First-principles data

RPBE predicts that Co$_{4}$Ge(132) [I4/m] (remark: relaxed again to a c axis 23% longer than its try's) has an E$_{ad}$ of O using RPBE of -0.06 eV, an E$_{ad}$ of N using RPBE of -0.26 eV and a RPBE adsorption energy difference E$_{ads}$(N) − E$_{ads}$(O) of -0.20 eV.
RPBE predicts that Ga$_{2}$Rh$_{2}$NiMn(100) [Immm] (slab: large) (remark: relaxed again to a c axis 7% longer than its try's) has an E$_{ad}$ of O using RPBE of -0.38 eV.
RPBE gives Ni$_{7}$Ge(111) [Fm$\bar{3}$m] an E$_{ad}$ of O using RPBE of 0.24 eV.
RPBE predicts that PtCo$_{3}$(100) [P2/c] (slab: large) has an E$_{ad}$ of O using RPBE of 1.00 eV.